Calculations on Al on In's site with added H (charge +1; 6.9 Å into the amorphous In3GaZn2O8 from the interface; nearest its centre are O at 1.0 Å, Al at 1.4 Å and H at 1.4 Å) in a stack of amorphous Al2O3 on amorphous In3GaZn2O8 with PBEsol on HSE06 geometries (remark: atoms' shifts narrowly missed their lab check; one small model of the interface) yield an initial-state O 1s BE with the defect minus that without it, for one atom 3.6 Å from the defect center of 0.29 eV, an initial-state In 3d BE with the defect minus that without it, for one atom 3.7 Å from the defect center of 0.12 eV, an initial-state In 3d BE with the defect minus that without it, for one atom 4.1 Å from the defect center of 0.35 eV and an initial-state Zn 2p BE with the defect minus that without it, for one atom 4.1 Å from the defect center of 0.25 eV.

Calculations on the reaction Mo((CH3)3CN)2(N(CH3)2)2(g) → Mo(s) + 4/3 (CH3)3CNH2(g) + 2/3 CH3C(CH2)CH3(g) + 2 CH3NCH2(g) + 1/3 N2(g) with rev-vdW-DF2 (remark: this method missed its lab check, putting depositions too far uphill) yield an electronic energy of reaction of 1.92 eV, a Gibbs free energy change at 200 °C for gaseous reactants and products each at 1 bar of -0.78 eV, a Gibbs free energy change at 300 °C for gaseous reactants and products each at 1 bar of -1.29 eV and a Gibbs free energy change at 400 °C for gaseous reactants and products each at 1 bar of -1.81 eV.

Calculations on FeAl in No. 221 (in shear on (110) along [001], other stresses relaxed) with RPBE yield a true stress in shear at 1.4% strain of 1.98 GPa, a true stress in shear at 3.5% strain of 4.90 GPa, a true stress in shear at 7% strain of 9.47 GPa, a true stress in shear at 10.5% strain of 13.4 GPa and a true stress in shear at 14% strain of 16.5 GPa.

With rev-vdW-DF2, we obtain for OH on S's site in free-standing monolayer WSSe (Janus 2H) (remark: a carrier spreads over the cell; not checked against measurements) a formation energy when neutral (from O2 gas, H2 gas and α-S) of 0.15 eV.

Calculations on the reaction SiCl4* → SiCl3* + Cl* on Si-terminated IrSi(011) (axes b < a < c) precovered with 2.5 CH2CHCH2 per nm² (1.57 nm² cell) with RPBE//rev-vdW-DF2 (remark: the barrier may be too high, as the path starts above the reactants' lowest state) yield an apparent activation energy relative to the gas-phase reactant of 2.09 eV and a ΔE_TS relative to the clean surface (gas-phase reference for both) of 0.71 eV.

With rev-vdW-DF2//r²SCAN+rVV10, we obtain for the removal of one surface atom as SrCl2(g) on tetragonal SrTiO3(001) (SrO termination), clean at the outset, carrying 14.9 adsorbed HCl per nm² (1.21 nm² cell) (remark: not checked against measurements; a lower structure may exist; a rebuilt layer, which a real surface needn't reach; an upper bound) an E_rem, lowest value among the sites found, any ligands sourced from the surface of 3.68 eV.

With HSE06 on r²SCAN geometries, we obtain for an O atom (bonded to 1 In, 1 Ga and 2 Zn; 3.26 Å from the defect) at an O vacancy holding two H (charge 0; as two H on metals; the missing O was bonded to 2 In, 1 Ga and 1 Zn; nearest metals Zn at 1.7 Å, Ga at 2.0 Å, In at 2.8 Å, In at 2.8 Å and In at 3.2 Å) in amorphous oxide with a metal composition of In:Ga:Zn = 3:2:1 (remark: such values missed their lab check; a learned potential made the glass; includes a lasting rearrangement of the glass) a C_Q (e²qQ/h) of ¹⁷O of 2.28 MHz.

With ωB97X-D3(BJ), we obtain for gaseous InCl2(iPr-amd)⁻ (doublet, anion of: dichloro(N,N'-diisopropylacetamidinato)indium) a zero-point vibrational energy (ZPVE) of 6.701 eV.

With DD-RSH-CAM, we obtain for substitutional cerium on the scandium site in ordered Sc0.125Al0.875N in No. 8 (an ordered alloy) (remark: this charge state isn't settled) a r_min(Ce–N), charge state q = +2 of 2.09 angstrom and a Ce displacement from the ideal lattice site, charge state +2 of 0.14 angstrom.

Calculations on a Ga atom (bonded to 4 O; 3.85 Å from the defect) at interstitial H (charge -1; as H on metal; nearest metals Ga at 1.6 Å, Zn at 1.9 Å, Ga at 3.0 Å, Ga at 3.2 Å and Ga at 3.2 Å) in gallium zinc oxide (amorphous, 5 Ga per 1 Zn) with r2SCAN (remark: not checked against measurements; a learned potential made the glass; usually not the lowest form at this charge; without the cell's charged background, about 0.2 eV higher per unit of positive charge; with the core hole its sign may differ) yield an initial-state Ga 1s binding energy relative to the average for gallium in the defect-free film of 0.03 eV and a Ga 1s binding energy shift in the initial-state approximation, relative to the same atom without the defect of -0.04 eV.

Calculations on a boron vacancy in BN in No. 216 (net spin 1 μB at charge -2 and 0 μB at charge -3) with DD-r²SCAN (remark: such barriers missed their lab check, and real ones can be far lower) yield a classical barrier to electron trapping by the defect in charge state -2, from configuration-coordinate curves of 1.56 eV and a Marcus-theory energy barrier to electron capture, initial charge -2 of 1.85 eV.

Calculations on a short-circuited Ir(110)/ZrO2(001)/Ir(110) capacitor with a polar Pca2_1 film (8 cation planes thick, fcc Ir strained to fit the film, abrupt single-domain model, polarization counted from cubic fluorite, polarized from bottom to top, with one O moved from the film's outermost layer into the electrode at the bottom interface, one per 80 Å², neutral cell) with PBEsol with a finer k-mesh on r²SCAN+rVV10 geometries (remark: the same calculation in r2SCAN+rVV10 missed its lab check) yield a ΔE for O transfer (film → electrode) of 4.47 eV.